- (111)-oriented CrB-type scandium monosilicide surface: r²SCAN surface energy 1.29 J/m2
- barium zinc oxide (space group No. 152): r2SCAN0 low-frequency dielectric constant 12.5
- TiNb5C5 (space group C2/m): linear response in r2SCAN electron-phonon coupling constant 0.48
- AsGePZn (space group No. 24): r²SCAN mean atomic volume 21.2 Å³ per atom
- As₂SeTe₂ (space group No. 166): r2SCAN+D4 ρ 5.99 g/cc, E_hull (compound itself excluded from the hull) 5 meV/atom
- Hg5OS4 (space group I-4m2): r²SCAN net magnetization 0.00 Bohr magnetons per atom
- (103)-oriented CNTi₄ surface (space group No. 74): r²SCAN surface energy 2.39 J/m2
- Ni₃Sc₂Si (space group No. 166): r²SCAN mean atomic volume 13.6 Å³ per atom
- sodium triniobate (space group No. 72): HSE calculated Eg (direct) 3.85 eV
- Mo₄Ti (space group No. 87): r²SCAN net magnetization 0.00 Bohr magnetons per atom
- NdGaSb2 (space group I-42d): HSE (remark: 4f levels left out) calculated E_gap 0.00 eV
- Al₄Co₅Ge (space group No. 166): r²SCAN ΔEf -0.44 eV/atom